Crystal; Space group; Case; Functional; Remark; Result; measured
Sn2VS5Se; P3m1; constrained to the ZrSn2S5Se lattice; PBEsol+DMFT; -; "maximum long-time d-shell magnetic moment in the paramagnetic phase 1.241 μB; maximum instantaneous local moment of a d shell 2.038 μB; mass enhancement m*/m 2.202"; -
InAuZr4; P2/m; -; HISS; -; calculated band-gap energy 0.0 eV; -
ordered Rb0.25K0.5Na0.25Br; P2/m; -; r²SCAN; -; cell volume per atom 35 A^3/atom; -
AuYSrS3; Cmcm; -; r²SCAN; without LO-TO splitting; highest Γ-point phonon frequency 306 cm⁻¹; -
Sr2P; Pnnm; -; GGA-PBEsol; doubtful; intrinsic resistivity at 300 K 182 micro-ohm cm; -
InMn; P6/mmm; -; SCAN+rVV10; -; "electronic density of states near the Fermi level (within about 0.2 eV) 0.520 states/eV per atom; degree of spin polarisation around E_F -49.62 %; max. atomic spin moment m_s 3.741 μB"; -
In4GaP4Sb; Imm2; -; PET-MAD-S 1.6 (machine-learned potential); without LO-TO splitting; highest Γ-point phonon frequency 337 cm⁻¹; -
CaPd2P2; P4/mmm; -; GGA-PBEsol; -; "c33 233.4 GPa; c44 32.37 GPa; Drude plasma energy ħω_p averaged over directions 4.688 eV; intraband plasma frequency ω_p (E ∥ ab) 4.513 eV; bare c-axis plasma frequency ω_p,c 5.021 eV; direction-averaged resistivity scaling figure of merit (ρ_0λ) 15.51 10⁻¹⁶ Ω m²"; -
RbMgSb; P4/nmm; -; GGA-PBEsol; -; min. optical phonon freq. at Γ (imag. as negative) 62.47 cm⁻¹; -
Zr2Zn3In; Pmm2; -; LDA; -; ΔE_f -0.3 eV atom⁻¹; -
rock-salt ZrN; Fm-3m; +2.4% strain applied along the [001] axis; GGA-PBEsol; -; intrinsic resistivity at 300 K 12 micro-ohm cm; unstrained ZrN (Fm-3m): resistivity 20 μΩ cm (ceramic)
MoV; Cmm2; -; PET-OMAD-S (machine-learned potential); -; ΔE_f -0.1 eV atom⁻¹; -